Simulation summary

Compound  Symmetry  Case  Functional  Remark  Result
P63/mmc Pt2B(0001) on P-421c Pd4S(100)  -  -  r2SCAN+rVV10  -  work of interfacial separation 3.62 J m-2; closest atomic contact across the interface 2.73 Å; contact potential difference (CPD) 0.565 eV
IrGe on InAs(001)  -  -  r2SCAN with HSE06 band edges  this method failed a lab check: a barrier's change between two contacts on one III–V crystal; this method failed a lab check: a barrier's change between two nitrides or other such compounds on Si or Ge  Ec − EF at the interface -0.295 eV; EF − Ev at the interface 0.545 eV
Mg2Ti2Cu2O  I4/mmm  -  DFT (r2SCAN)  -  atomic volume 16 Å3/atom
P4/nmm Ta2Se(001) covered by Fm-3m PtSn2(111)  -  -  r2SCAN+rVV10  -  work of interfacial separation 0.514 J m-2; closest atomic contact across the interface 2.97 Å; contact potential difference (CPD) 0.579 eV
Ba2BN2F  Pnma  partner: Ag(001)  DFT (r2SCAN)  -  r2SCAN work of adhesion to Ag(001) 0.39 J m-2
Hf(0001)/polar orthorhombic hafnia-type HfO2(210)  -  -  r2SCAN+rVV10  -  interfacial distance 1.40 Å
calcium ferrite-type CaAl2O4  Pnma  -  hybrid DFT (HSE06)  -  calculated band gap Eg 6.8 eV
Fm-3m Co2MnGe(110)/Pm-3m BaZrO3(110) interface  -  -  r2SCAN+rVV10 with HSE06 band edges  this method failed a lab check: a barrier's change between two metals on one substrate  Ec − EF at the interface 0.924 eV; EF − Ev at the interface 3.76 eV
P4/nmm BiOCl(001) covered by P2_1/m HfTe3(001)  -  -  r2SCAN+rVV10  -  closest atomic contact across the interface 3.74 Å; interfacial dipole energy -0.113 eV
P63/mmc Ti(10-11) on F-43m ZnSe(110)  -  -  r2SCAN+rVV10  -  closest atomic contact across the interface 2.46 Å; interfacial dipole energy 0.0282 eV
P63/mmc Sr(0001) on P21/c MoO2(10-1)  -  -  r2SCAN+rVV10  -  work of interfacial separation 2.32 J m-2; closest atomic contact across the interface 2.35 Å; contact potential difference (CPD) -1.95 eV
Pm-3m TiIr3(110) on Fm-3m CdF2(110)  -  -  r2SCAN+rVV10 with HSE06 band edges  this method failed a lab check: a barrier's change between two metals on one substrate  Ec − EF at the interface 1.53 eV; EF − Ev at the interface 3.69 eV